DFT results

Q: What does r²SCAN give for Br substituting for S in NiRh<sub>2</sub>S<sub>4</sub> (I4<sub>1</sub>/amd, no. 141) (1 in 16)?
A: The lattice constant a is 6.870 Å, the c is 9.726 Å, the mean dopant–neighbour distance over the 4 closest atoms is 2.520 Å and the atomic volume change ΔΩ/Ω<sub>0</sub> is 1.659 %.

Q: What does r2SCAN+D3(BJ) give for a free-standing 2D crystal of CaC<sub>12</sub> (P6/mmm, no. 191) (2 layers)?
A: The average DOS within approximately ±0.2 eV of the Fermi level is 0.184 states/eV per atom.

Q: What does HSE give for vanadium substituting for Hf (next to 3 N) in Hf<sub>3</sub>Zr<sub>3</sub>CN<sub>3</sub> (Cm, no. 8) (1 in 9)?
A: The average DOS within approximately ±0.4 eV of the Fermi level is 0.321 states/eV per atom.

Task: estimate the vdW-DF2 result for LaRu<sub>2</sub>B<sub>2</sub> (Fddd, no. 70) (remark: doubtful: it includes the strain energy of another functional's geometry).
Answer: ΔE<sub>f</sub> -0.49 eV atom⁻¹

Q: What does GGA-PBEsol give for the Ta<sub>4</sub>RhCo (101) surface (P4/mcc, no. 124) (5.8 Å film)?
A: The average DOS within approximately ±0.2 eV of the Fermi level is 1.111 states/eV per atom.

Q: What does r2SCAN+D3(BJ)+SOC give for Li substituting for Mg in MgTaRuIr (F-43m) (1 in 8) (remark: doubtful)?
A: The substitution energy is 0.43 eV.

Task: estimate the HSE result for the Sr<sub>4</sub>IrPd (001) surface (C2/c, no. 15) (12.8 Å film).
Answer: average DOS within approximately ±0.2 eV of the Fermi level 0.455 states/eV per atom

Task: estimate the r2SCAN+SOC result for RuCu<sub>2</sub>O<sub>5</sub> (C2/m, no. 12).
Answer: average DOS within approximately ±0.4 eV of the Fermi level 0.565 states/eV per atom